Calculated properties

Crystal & Space group & Functional & Reflectance (450 nm) [%] & Reflectance (550 nm) [%] & Reflectance (633 nm) [%] & Reflectance (650 nm) [%] \\
\hline
NiRhCu2 & P4mm & r²SCAN & 63 & 70 & 72 & 72 \\
tetragonal Ca1 Rh5 Zr4 & P4/mmm & r²SCAN & 38 & 39 & 48 & 50 \\
trigonal Al2 C2 Cr1 Ta3 & P3m1 & r²SCAN & 43 & 47 & 51 & 52 \\
orthorhombic Mg2 Pd1 Sn1 & Pmmn & r²SCAN & 65 & 69 & 69 & 69 \\